DFT results

| Compound | System | Functional | Remark | Result |
|---|---|---|---|---|
| clean (110) surface of tungsten | reaction [C2H3O2]* + Hf(MeCp)2Me2 → Me* + [C2H3O2]Hf(MeCp)2Me* (Hf(MeCp)2Me2 = dimethylbis(methylcyclopentadienyl)hafnium) at a full inhibitor layer of acetic acid (bound by AcOH → C2H3O2* + ½ H2; 7.4 per nm²), supercell area of 1.48 nm² | rev-vdW-DF2//r²SCAN+rVV10 | not checked against measurements; from a constrained structure, not a true saddle | transition-state energy relative to the separated reactants 6.85 eV |
| a-HfO2 slab with 6.7 surface OH per nm² | reaction O-H* + Hf(NMe2)4 → O-Hf(NMe2)3* + HNMe2 (Hf(NMe2)4 = tetrakis(dimethylamido)hafnium) at a full inhibitor layer of butyltrihydroxysilane (bound by Si(nBu)(OH)3 + OH* → SiC4H11O3* + H2O; 4.2 per nm²), less one molecule per cell,, supercell area of 1.19 nm² | r²SCAN+rVV10 | one patch of a glass that a learned potential made; the inhibitors move aside, over an unknown barrier; the reference layer relaxed to a lower form | partial charge of the reacting O atom at the transition state from Bader analysis -1.33 e; partial charge of the reacting H atom at the transition state from Bader analysis 0.54 e; partial charge of the reacting Hf atom at the transition state from Bader analysis 2.45 e; partial charge of the reacting N atom at the transition state from Bader analysis -1.26 e |
| bare TiN(100) | reaction Mo(CO)6 → Mo(CO)5* + CO* at a full inhibitor layer of bis(dimethylamino)dimethylsilane (bound by SiMe2(NMe2)2 → SiC4H12N* + C2H6N*; 1.1 per nm²), less one molecule per cell,, 1.78 nm² cell | rev-vdW-DF2//r²SCAN+rVV10 | not checked against measurements; its electronic state is in doubt | reaction energy from the separated reactants to the adsorbed products -1.84 eV |
| bare Ru(0001) | reaction Ru(tmm)(CO)3 → Ru(tmm)(CO)2* + CO* (Ru(tmm)(CO)3 = tricarbonyl(trimethylenemethane)ruthenium) at a full inhibitor layer of phenol (bound by phenol → C6H5O* + ½ H2; 2.5 per nm²), 1.57 nm² cell, gas at 10 Pa | transition-state theory on rev-vdW-DF2//r²SCAN+rVV10 | not checked against measurements; from a constrained structure, not a true saddle; the inhibitors move aside, over an unknown barrier; the top may be a constrained point on the way into the layer; with estimated vibrations | Arrhenius parameter Ea for the rate constant from the adsorbed state at 250 °C 1.53 eV; log10 of the rate constant from the adsorbed state in s⁻¹ at 250 °C -2.7; log10 of the back-reaction rate constant in s⁻¹ at 250 °C 1.6; log₁₀ of the forward reaction rate per surface site (s⁻¹) at 250 °C, back reaction ignored -12.3 |
| amorphous MoO3 with 4.1 OH per nm² (a model of molybdenum's native oxide), carrying the product of Mo(MeCp)(CO)2(NO) → Mo(MeCp)(CO)(NO)* + CO | H2 adsorbed, 1.46 nm² cell | r²SCAN+rVV10 | one patch of a glass that a learned potential made; the precursor's own reaction is doubtful | Δμ per cell on adsorption (positive for positive end outward) 0.03 e Å; shift in the adsorption energy due to zero-point vibrations 0.06 eV; molar entropy of adsorption (harmonic) at 250 °C and 1 bar -80 J/(mol K) |
| O-Co(C5H5)*-modified a-SiO2 (4.1 OH per square nanometre), the chemisorbed product of O-H* + CoCp2 → O-Co(C5H5)* + CpH | H2 adsorbed, 1.45 nm² surface unit cell, gas-phase pressure of 10 Pa | transition-state theory on HSE06-D3(BJ)//r²SCAN+rVV10 | not checked against measurements; one patch of a glass that a learned potential made; the precursor's own reaction is doubtful; the slab has a lower form | log10(equilibrium coverage) of the molecularly adsorbed species at 250 °C, as a fraction of sites and with reactions neglected -11.6 |
| Si(100)-(2×1), with one H on each dimer atom, carrying the product of Mo(MeCp)(CO)2(NO) → Mo(MeCp)(CO)(NO)* + CO | reaction MoH(MeCp)(CO)(NO)* + H2 → MoH2(CO)(NO)* + MeCpH, 1.18 nm² cell | r²SCAN+rVV10 | not checked against measurements | ΔEr for non-interacting reactants going to non-interacting products 3.18 eV; overall reaction energy, separated reactants to separated products (annealed surface) 2.34 eV |
| AlN(0001), with NH2 on three in four of the top Al atoms and NH3 on the rest, carrying the product of N-H* + MoO2(acac)2 → N-MoO(OH)(acac)2* | reaction MoO(OH)(acac)2* + H2 → MoHO(OH)(acac)* + Hacac, 1.00 nm² cell | HSE06-D3(BJ)//r²SCAN+rVV10 | not checked against measurements; the polar slab has an unscreened field; the precursor's own reaction is doubtful | reaction energy from the separated reactants to the adsorbed products -0.25 eV; ΔEr for non-interacting reactants going to non-interacting products 0.66 eV; reaction energy for desorption of the gaseous product 0.90 eV |
| a-Al2O3 slab with 7.2 surface OH per nm² | reaction MoF6 → MoF5* + F* at a full inhibitor layer of butylphosphonic acid (bound by BuPO3H2 + OH* → PC4H10O3* + H2O; 5.4 per nm²), 1.11 nm² surface unit cell, gas-phase pressure of 10 Pa | transition-state theory on HSE06-D3(BJ)//r²SCAN+rVV10 | not checked against measurements; from a constrained structure, not a true saddle; one patch of a glass that a learned potential made; the reference layer relaxed to a lower form; the slab has a lower form; with estimated vibrations | log10 of the rate constant from the adsorbed state in s⁻¹ at 400 °C -34.1 |
| clean (111) surface of copper | HfCl4 adsorbed on a full inhibitor layer of butyltrihydroxysilane (bound by Si(nBu)(OH)3 → SiC4H11O3* + ½ H2; 5.4 per nm²), 1.48 nm² surface unit cell, gas-phase pressure of 10 Pa | transition-state theory on rev-vdW-DF2//r²SCAN+rVV10 | not checked against measurements; the reference layer relaxed to a lower form; with estimated vibrations | log10(equilibrium coverage) of the molecularly adsorbed species at 250 °C, as a fraction of sites and with reactions neglected -11.3 |
| a-Si3N4 slab terminated by NH2 (4.3 nm⁻²) and NH (4.3 nm⁻²) | tetrakis(dimethylamido)hafnium adsorbed on a full inhibitor layer of benzoic acid (bound by PhCOOH + NH2* → C7H5O2* + NH3; 4.3 per nm²), less one molecule per cell,, 1.16 nm² surface unit cell, gas-phase pressure of 10 Pa | transition-state theory on ωB97M-V//r²SCAN+rVV10 | not checked against measurements; one patch of a glass that a learned potential made; the slab has a lower form; with estimated vibrations | log10(equilibrium coverage) of the molecularly adsorbed species at 250 °C, as a fraction of sites and with reactions neglected -8.2 |
| bare Co(0001) | reaction [C4H7O]* + MoO2Cl2 → Cl* + [C4H7O]MoO2Cl* at a full inhibitor layer of butanal (bound by butanal → C4H7O* + ½ H2; 6.1 per nm²), less one molecule per cell,, 1.47 nm² cell | optB88-vdW//r²SCAN+rVV10 | not checked against measurements; the reference layer relaxed to a lower form | reaction energy from the separated reactants to the adsorbed products -1.28 eV |
| clean c-TaN(100), distorted | reaction Ru(chd)(CO)3 → Ru(chd)(CO)2* + CO* (Ru(chd)(CO)3 = tricarbonyl(1,3-cyclohexadiene)ruthenium), supercell area of 1.54 nm² | rev-vdW-DF2//r²SCAN+rVV10 | not checked against measurements; a structure isn't fully relaxed; its electronic state is in doubt; the ideal slab's distortion is peculiar to this cell | reaction energy from the separated reactants to the adsorbed products, with the surface annealed -2.38 eV |